Simulation summary

C₁₈H₃₂N₄O₄ (space group #2); r²SCAN+rVV10; B/G: 2.00; longitudinal sound velocity: 3.84 km s⁻¹; vt: 2.10 km s⁻¹; Debye velocity: 2.34 km s⁻¹; Debye temperature (ΘD): 344 K; amorphous limit of the lattice thermal conductivity: 1.1 W/(m K)
TaNi₆Zn intermetallic (space group #187); DFT-r2SCAN; plasma frequency: 2.54 eV; Fermi-surface rms average of vF: 2.86 ×10⁵ m/s; product of electrical resistivity ρ and carrier mean free path λ: 23.8 ×10⁻¹⁶ Ω m²; lowest free-carrier plasma energy: 2.22 eV; ωp,max: 3.08 eV; resistivity scaling figure of merit ρλ for the best axis: 14.5 ×10⁻¹⁶ Ω m²
K₂SCl₄ (space group #139); r²SCAN+rVV10; conduction-band effective mass parallel to the ab plane: 0.57 m₀; effective mass of electrons along the crystallographic c axis: 24 m₀
Al(C₄O₄)(OH)·3H₂O (space group #2); r²SCAN+rVV10; electron density-of-states effective mass: 16 m₀; Nc at 300 K: 1.7e+21 per cm³; energy separation to the next conduction band: 0.01 eV; effective mass (holes): 12 m₀; hole DOS effective mass: 12 m₀; effective density of states at the valence band edge at 300 K: 1.1e+21 per cm³
La3Co7Pt2 (space group R-3m); DFT-r2SCAN; plasma frequency: 1.53 eV; Fermi-surface rms average of vF: 2.21 ×10⁵ m/s; product of electrical resistivity ρ and carrier mean free path λ: 49.2 ×10⁻¹⁶ Ω m²; lowest free-carrier plasma energy: 0.77 eV; ωp,max: 1.79 eV; resistivity scaling figure of merit ρλ for the best axis: 36.3 ×10⁻¹⁶ Ω m²
zirconium rhodium tin silicide (Zr₃Rh₉Sn₃Si₂) (space group #189); DFT-r2SCAN; EFG tensor eigenvalue Vzz for Si: -2.11 ×10²¹ V/m²; EFG asymmetry parameter η at the Si site: 0.00
BaSn(PO₄)₂ (space group #147); DFT-r2SCAN; calculated smallest same-k valence-to-conduction gap with SOC: 5.08 eV [expt.: BaSn(PO4)2 (C2/m): optical gap 3.65 eV (UV absorption edge, UV-Vis absorption)]
Rb2B2P2S9 (space group Pmn21); r²SCAN+rVV10; nearest-neighbour bond length d(B–S): 1.95 Å; nearest-neighbour bond length d(P–S): 1.96 Å; nearest-neighbour bond length d(Rb–S): 3.31 Å
MnOF₂ (space group #14); r²SCAN+U; stiffness coefficient c11: 84.9 GPa; stiffness coefficient c12: 24.6 GPa; stiffness coefficient c13: 23.4 GPa; stiffness coefficient c22: 35.4 GPa; stiffness coefficient c23: 30.2 GPa; stiffness coefficient c33: 75.5 GPa
silver tin antimonide (Ag₄SnSb) (space group #99); DFT-r2SCAN; interband part of Im ε(ω) at a photon energy of 3 eV: 9.6; interband part of Im ε(ω) at a photon energy of 5 eV: 5.3
LiTl2LaCl6 (space group P21/c); r²SCAN+rVV10; EFG tensor eigenvalue Vzz for La: -0.96 ×10²¹ V/m²; EFG asymmetry parameter η at the La site: 0.36; La quadrupolar coupling magnitude: 4.78 MHz; highest-frequency La NQR line: 1.01 MHz
zirconium zinc germanide (Zr₅ZnGe₃) (space group #193); DFT-r2SCAN; perceptual lightness L*: 76; CIE 1976 a* coordinate: -2; b*: 4; C* (CIELAB color): 4